Calculated properties

With HSE, we obtain for the vacancy–beryllium complex (V_As–Be_Ga) in zinc-blende gallium(III) arsenide (#216) (charge +1, spin 1/2, about Cs symmetry, nucleus: As with 4 Ga at 2.45 to 2.47 Å, 2.46 Å from the atom with the most spin, mean of 2 alike) (remark: this charge is never the stable one; the isotropic part lacks core polarization; in a test radical the isotropic part was over 25% off the all-electron value) a principal ⁷⁵As hyperfine value (smallest in size) of 17.2 MHz, a principal ⁷⁵As hyperfine value (middle in size) of 20.7 MHz and a principal ⁷⁵As hyperfine value (largest in size) of 56.7 MHz.
Calculations on the reaction MoCpN* → Mo(Cp)* + N* on Mo(110) with harmonic transition-state theory on r2SCAN+rVV10//rev-vdW-DF2 (remark: the same calculation in rev-vdW-DF2 missed its lab check on barriers; an adsorbate's ring lies on the surface, and has nearly left its metal) yield a log10 of the backward rate constant in s⁻¹ (300 °C, per site at unit coverages) of 7.2.
With r2SCAN with a full core hole, we obtain for an O atom (of a hydroxyl; neighbours Zn at 1.96 Å (which has 4 O), In at 2.13 Å (5 O); H at 0.966 Å; 0.97 Å from the defect) at interstitial H (charge +1; as a hydroxyl; nearest metals Zn at 2.5 Å, In at 2.7 Å, Ga at 3.2 Å, Ga at 3.4 Å and Zn at 3.5 Å) in low-density a-InGaZnO4 model with ρ = 5.24 g·cm⁻³ (spectrum broadened by 1 eV, photon energies calibrated using the experimental ZnO peak) (remark: not checked against measurements; a learned potential made the glass) a peak cross-section of the O K-edge absorption (1st of 4 peaks) of 1.66 Mb, a peak cross-section of the O K-edge absorption (2nd of 4 peaks) of 0.73 Mb, a peak cross-section of the O K-edge absorption (3rd of 4 peaks) of 0.48 Mb and a peak cross-section of the O K-edge absorption (4th of 4 peaks) of 0.56 Mb.
With r2SCAN with semicore states, we obtain for a Ga atom (bonded to 5 O at 1.86 to 2.21 Å) in amorphous 3:2:1 indium-gallium-zinc oxide (quenched structure 3, no defects) (remark: such values missed their lab check; a learned potential made the glass) a quadrupole coupling C_Q of ⁷¹Ga of 18.9 MHz.